Simulation summary

When a sheet of ScSe5 in Cmcm (1 layer) is calculated with LDA, the calculated band gap is 0.0 eV.
We ran HISS on RhPdZnGa in P4mm and found that its density of states within about 0.4 eV of the Fermi level is 0.227 states/eV per atom.
When the (110) surface of CrNi5 in P4/mmm (5.2 Å film) is calculated with PBEsol (remark: doubtful), the net moment is 0.6 μB per atom.
When a Va_Ti× center in Ti₂ZnAl in P4/mmm (supercell size: 32 atoms, reference: pure elements) is calculated with r2SCAN+D3(BJ)-ATM, the defect formation energy is 2.1 eV.
When 4H-metallic silver in P6₃/mmc is calculated with LDA, the density of states within about 0.2 eV of the Fermi level is 0.280 states/eV per atom and the mean Fermi velocity is 13.46 10⁵ m/s.
We ran r²SCAN on a neutral Si vacancy in SrAuSi in P63/mmc (24-atom cell, from the pure elements) and found that its defect formation energy is 1.1 eV.
When the (100) facet of PbFCl-type BaFI (6.9 Å thick film) is calculated with AM05, the calculated band gap is 3.7 eV.
When BaZnGe₃ in I4mm is calculated with BLYP, the density of states within about 0.2 eV of the Fermi level is 0.317 states/eV per atom.